Formula  Space group  Method  Cl-site bond distance averaged over the first neighbor shell [Å]
SbNbCl8  C2/m  PBE+D3(BJ)  2.443